First-principles data

1. monoclinic hafnium oxide [P21/c], Ta interstitial defect, charge -2, spin 1/2, about C1 symmetry, nucleus: O with 4 Hf at 2.16 to 2.25 Å, 3.06 Å from the atom with the most spin: PBEsol on HSE06 geometries (remark: this charge is never the stable one) isotropic part of the ¹⁷O hyperfine tensor -46.4 MHz, ¹⁷O anisotropic hfi parameter (A∥ − a)/2 -8.32 MHz, ¹⁷O CQ -0.57 MHz, spin density integrated over the atom's Voronoi cell 0.089 electrons
2. α-quartz SiO2 [P3221], C on Si's site next to P on Si's site, charge 0, spin 1/2, about C1 symmetry, nucleus: O with 1 C at 1.37 Å and 1 Si at 1.63 Å, 1.37 Å from the atom with the most spin: PBEsol on HSE06 geometries (remark: this charge is never the stable one) isotropic part of the ¹⁷O hyperfine tensor -13.9 MHz, ¹⁷O anisotropic hfi parameter (A∥ − a)/2 -17.7 MHz, ¹⁷O CQ -8.80 MHz, spin density integrated over the atom's Voronoi cell 0.101 electrons